Task: estimate the GGA-PBEsol result for the (0001) surface of Co2Pt3Ni in P-3m1 (19.3 Å film).
Answer: work function 5.26 eV

Task: estimate the HSE result for the (010) surface of Ir6Zn5Ge in Cmmm (12.7 Å film).
Answer: work function 4.89 eV

Task: estimate the HSEsol result for a Cr5Mo4(110) slab in #139 (6.3 Å film).
Answer: work function 4.98 eV

Task: estimate the r²SCAN result for a Cu3AgPd2(101) slab in #123 (5.7 Å film).
Answer: work function 4.51 eV